Computed values

We ran HSE06 on r2SCAN geometries on an In atom (bonded to 4 O and 1 H; to 5 O without the defect; 1.96 Å from the defect) at an O vacancy holding two H (charge +2; as one H on metal and a hydroxyl; the missing O was bonded to 1 In, 1 Ga and 1 Zn; nearest metals In at 2.0 Å, Ga at 2.0 Å, Zn at 2.5 Å, Zn at 2.9 Å and Ga at 2.9 Å) in amorphous InGaZnO4 cooled from the melt at 3 K/ps (remark: such values missed their lab check, which had only other elements; a learned potential made the glass) and found that its quadrupole coupling C_Q of ¹¹⁵In is -230 MHz.
When one impact of a neutral 35 eV Ar atom on fluorinated monoclinic HfO2(-111), with 18.3 F per nm² (incident along the normal, aimed at a point 0.1 Å from the middle of the widest gap between the top atoms, on a line that passes 1.73 Å from F 1.0 Å above the top and 1.85 Å from F 0.3 Å above the top, slab at 0 K) is calculated with r2SCAN+rVV10 on r2SCAN geometries (remark: not checked against measurements; one trajectory, not a mean; too near zero to tell its sign), the lasting energy change (of the relaxed slab and whatever left it, at rest, over the untouched slab and the free projectile) is 0.06 eV.